DFT results

Compound & Symmetry & Case & Theory & Volume [Å³ per atom] \\
\hline
PdAuAg2Sn6 & P2 & +1.6% uniaxial strain along [100] & r2SCAN & 23.5 \\